{"formula": "cubic Nb₂VW(110) slab", "sg": "Fm3̄m, no. 225", "case": "6.7 Å slab", "xc": "hybrid DFT (HSE06)", "density of states within about 0.2 eV of the Fermi level [states/eV per atom]": 0.955}